{"formula": "free-standing (100) slab of tetragonal (P42/nmc) ZrO2 with 8 cation layers", "case": "hkl in the 3.6 × 3.6 × 5.2 Å cell setting, NH-for-O substitution at 1 per 37 Å² on each face", "xc": "r2SCAN on r2SCAN+rVV10 geometries", "remark": "not checked against measurements", "ΔE_bulk of the parent phase relative to the m-phase (P21/c) [meV per cation]": 79.8}
{"formula": "vacuum-separated HfO2 (011) slab containing 8 cation planes and constructed from the non-centrosymmetric orthorhombic structure (space group Pca2_1)", "case": "polar axis [001], positive face: F⁻ added, negative face: O → F, 2 each per 37 Å²", "xc": "PBEsol on r2SCAN+rVV10 geometries", "remark": "not checked against measurements", "ΔE_bulk of the parent phase relative to the m-phase (P21/c) [meV per cation]": 60.0}